When RbLiI2 (Cmcm) is calculated with rSCAN, the theoretical band gap is 4.39 eV.

We ran HSE06 on BeAg2GeTe3Se (P1, #1) (-1.5% biaxial strain in the (001) plane) and found that its theoretical band gap is 1.23 eV.

When BaMo2O4 (Imma, #74) is calculated with HSE06, the theoretical band gap is 2.65 eV.

When InAl3P3Sb (Pmm2, #25) (+3% biaxial strain in the (001) plane) is calculated with r2SCAN-L, the theoretical band gap is 1.20 eV.

We ran LAK on Ti3MoRu2 (P4/mmm, #123) (on the lattice of Zr3MoRu2) and found that its theoretical band gap is 0.00 eV.

We ran HSE06 on ZrNbAs (I4/mmm, #139) (+1.6% biaxial strain in the (001) plane, other dimensions held) and found that its theoretical band gap is 0.00 eV.

When Li2BeS2 (Ibam, #72) is calculated with HSE06, the theoretical band gap is 5.03 eV.

We ran HSE06 on Au2Al (Cmc2_1, #36) and found that its theoretical band gap is 0.00 eV. Measurements on Au2Al (phase not stated) find a band gap of 0 eV (metallic, no gap).

We ran HSE06 on InCl (indium monochloride) (Cmcm, #63) (+1.5% biaxial strain in the (001) plane, other dimensions held) and found that its theoretical band gap is 1.87 eV.

When BaPtO3 (barium platinate) (Cmcm, #63) is calculated with HSE06, the theoretical band gap is 2.38 eV.

We ran HSE06 on MgRh2 (Fd-3m, #227) and found that its theoretical band gap is 0.00 eV.

We ran r2SCANh on AlBN2 (Pmc2_1, #26) (-1% biaxial strain in the (001) plane) and found that its theoretical band gap is 5.61 eV.

When C2Cl4S2 (P21/c) is calculated with ωB97X, the theoretical band gap is 9.45 eV.

When Pt2Cu2AsPS4 (Cm, #8) (at 12 GPa) is calculated with HSE06, the theoretical band gap is 0.76 eV.

We ran HSE06 on Mg2CdZnSe2S2 (Amm2, #38) and found that its theoretical band gap is 2.86 eV.

We ran LDA (VWN) on beta-dimagnesium silicide (-1% uniaxial strain along [111]) (remark: doubtful: the gap is so narrow that the bands may be crossed or inverted) and found that its theoretical band gap is 0.09 eV. Experiment gives unstrained Mg2Si (antifluorite, Fm-3m) a band gap of 0.77 eV (0 K).